- Sb2Se2S [R-3m], holes: r²SCAN + spin-orbit coupling (remark: The undoped crystal's own electrons and holes change the coefficient by 10 μV/K or more up to 10¹⁸ per cm³ at 300 K, up to 10¹⁹ at 600 K and up to 10²⁰ at 900 K, and the second set's often at heavier doping and lower temperature too. Those values hang on the gap, and on giving electrons and holes the same relaxation time. r2SCAN usually makes a gap too narrow. HSE06 gives these bands a gap of 0.18 eV) S at carrier concentration 1e+18 cm⁻³ and T = 600 K 47 uV/K
- inverse Heusler Fe$_2$NiSi: DFT-r2SCAN lowest-energy plasmon 18.64 eV
- Ti$_3$PoCl$_7$ [P3m1]: DFT-HSE06 computed smallest direct gap 2.25 eV, computed band gap including spin-orbit coupling 1.95 eV
- AgAuSe [P21]: r²SCAN+rVV10 EFG tensor eigenvalue V$_{zz}$ for Se -8.62 ×10²¹ V/m²
- ScNi$_2$Sb$_2$ [P4/nmm]: DFT-r2SCAN real permittivity ε′ at 633 nm -0.92
- Rb$_4$AuO$_4$ [I4/m]: DFT-r2SCAN EFG tensor eigenvalue V$_{zz}$ for Au 7.30 ×10²¹ V/m², EFG asymmetry parameter η at the Au site 0.00
- Cu$_3$NiSe$_4$ [I-42m]: r²SCAN + spin-orbit coupling MCA constant 0.050 MJ/m³, anisotropy energy E$_{ani}$ 0.050 meV per magnetic atom
- Ba$_3$SrZn$_2$W$_2$O$_{12}$ [R3m], aluminum-for-zinc substitution, under growth conditions most conducive to the defect, on the 3a site at (0, 0, 0.12): r²SCAN with HSE06 band edges (remark: further charges may be stable) defect formation enthalpy with the Fermi energy at midgap -0.75 eV
- Y3CTe [Cmcm]: DFT-r2SCAN net spin moment 0.00 Bohr magnetons per atom
- EuPd$_2$Pt$_3$ [P6/mmm]: DFT-r2SCAN EFG tensor eigenvalue V$_{zz}$ for Eu -3.70 ×10²¹ V/m², EFG asymmetry parameter η at the Eu site 0.40, Eu NQCC (absolute value) 80.7 MHz, frequency of the uppermost Eu NQR line 23.5 MHz
- BiMnSe2 [R-3m]: r²SCAN + spin-orbit coupling m$_{orb}$(Bi) for M ∥ c -0.011 μ_B, m$_{orb}$(Se) for M ∥ c 0.013 μ_B, Bi orbital moment for magnetization along the a axis 0.010 μ_B, Se orbital moment for magnetization along the a axis 0.016 μ_B
- film of CuAlSe$_2$ (110) on SiGe (110): DFT-HSE06 (remark: not checked against measurements) conduction band offset (CuAlSe$_2$ relative to SiGe) 0.21 eV
- TiMnPd$_4$ [C2/m]: r²SCAN + spin-orbit coupling MCA constant 0.033 MJ/m³, anisotropy energy E$_{ani}$ 0.019 meV per magnetic atom
- K6PdAs2 [R-3m]: r²SCAN+rVV10 shifted to the HSE06 gap α at 589 nm (direct transitions only) 26 per μm
- La$_3$IrAg [Pnma], 193Ir Mössbauer spectroscopy: DFT-r2SCAN QS(Ir) 5.96 mm/s, EFG tensor eigenvalue V$_{zz}$ for Ir 38.5 ×10²¹ V/m², EFG asymmetry parameter η at the Ir site 0.15
- Fe$_5$Ni$_2$Ir [I4/mmm], 193Ir Mössbauer spectroscopy: DFT-r2SCAN QS(Ir) -0.58 mm/s, EFG tensor eigenvalue V$_{zz}$ for Ir -3.77 ×10²¹ V/m², EFG asymmetry parameter η at the Ir site 0.00
- YAuSnTe$_3$ [Pnma], 197Au Mössbauer spectroscopy: r²SCAN+rVV10 QS(Au) 2.26 mm/s, EFG tensor eigenvalue V$_{zz}$ for Au 20.3 ×10²¹ V/m², EFG asymmetry parameter η at the Au site 0.58
- Cs$_2$HgPdCl$_6$ [I4/mmm]: r²SCAN+rVV10 and r²SCAN polaron-renormalized electron effective mass 1.6 mₑ, polaron-renormalized hole effective mass 2.0 mₑ
- Y11Ir4Zn9 [Cmmm]: DFT-r2SCAN EFG tensor eigenvalue V$_{zz}$ for Ir 19.3 ×10²¹ V/m², EFG asymmetry parameter η at the Ir site 0.62, Ir NQCC (absolute value) 381 MHz, frequency of the uppermost Ir NQR line 202 MHz
- amorphous Al$_{0.95}$La$_{0.05}$O$_x$: r²SCAN+U with HSE06's shift (remark: a learned potential made the glass) computed Tauc optical gap 5.801 eV, index of refraction (n) for 633 nm light 1.694
- AcAsSe [P4/nmm]: r²SCAN+rVV10 energy above the hull (EAH) 89 meV atom⁻¹
- Ba2GeP2 [P21/c]: r²SCAN + spin-orbit coupling (remark: The undoped crystal's own electrons and holes change the coefficient by 10 μV/K or more up to 10¹⁸ per cm³ at 600 K and up to 10¹⁹ at 900 K, and the second set's often at heavier doping and lower temperature too. Those values, of which some even have their sign reversed, hang on the gap, and on giving electrons and holes the same relaxation time. r2SCAN usually makes a gap too narrow. HSE06 gives these bands a gap of 0.94 eV) intrinsic carrier conc. (T = 300 K) 6.1e+13 cm⁻³
- Y$_3$Au$_2$Ga$_9$ [Immm], 197Au Mössbauer spectroscopy: DFT-r2SCAN QS(Au) -0.36 mm/s, EFG tensor eigenvalue V$_{zz}$ for Au -3.36 ×10²¹ V/m², EFG asymmetry parameter η at the Au site 0.33
- Ca$_4$Ag$_3$Au [Pmm2]: DFT-r2SCAN lowest-energy plasmon 8.29 eV, hyperbolic window width 0.00 eV
- CdO [P63mc]: HSE06 + spin-orbit coupling Seebeck coefficient along a at zero doping and T = 600 K -699 uV/K, Seebeck coefficient along a at zero doping and T = 900 K -458 uV/K, S$_c$ (undoped, 600 K) -746 uV/K, S$_c$ (undoped, 900 K) -498 uV/K
- Hf$_2$TiIr$_3$ [Immm]: DFT-r2SCAN EFG tensor eigenvalue V$_{zz}$ for Hf -7.98 ×10²¹ V/m², EFG asymmetry parameter η at the Hf site 0.47, Hf NQCC (absolute value) 650 MHz, frequency of the uppermost Hf NQR line 136 MHz
- NbPt$_3$ [P2$_1$/m]: PBE0 heat of formation -0.82 eV/atom
- K$_3$ErBi$_2$Te$_6$ [C2/m]: DFT-HSE06 (remark: 4f levels left out) computed band gap including spin-orbit coupling 1.50 eV, computed smallest direct gap including spin–orbit coupling (SOC) 1.69 eV
- AgCuF6 [P312]: DFT-r2SCAN max. phononic bandgap width 18 1/cm
- CuIrF$_6$ [C2/c]: r²SCAN+U EFG tensor eigenvalue V$_{zz}$ for Ir -33.9 ×10²¹ V/m², EFG asymmetry parameter η at the Ir site 0.10
- Pbcn BiVO4(001) on P42/mmc PtS(110): r²SCAN+rVV10 with HSE06 band edges (remark: this method missed its lab check) conduction band offset (BiVO$_4$ relative to PtS) -0.05 eV
- ZnAu$_2$O$_4$ [I4$_1$/amd]: DFT-r2SCAN EFG tensor eigenvalue V$_{zz}$ for Au -9.91 ×10²¹ V/m², EFG asymmetry parameter η at the Au site 0.11